Calculated properties

When a surface Ru atom (bonded to H, 6 Al and 4 Ru, and to Si of the adsorbate; 0.1 Å above the adsorbate-free surface's top heavy atom; one of 2 alike) beside reacted SiH4 (split into SiH2 (on Ru) and 2 × H (on Ru)) on clean (110) surface of RuAl (at a coverage of 1.00/nm²) is calculated with RPBE ΔSCF on r2SCAN+rVV10 geometries (remark: its lab check passed, but had no case like this; other products may be lower), the ruthenium 3d5/2 core-electron binding energy shift (ΔCEBE) from the same level in the substrate is 0.25 eV.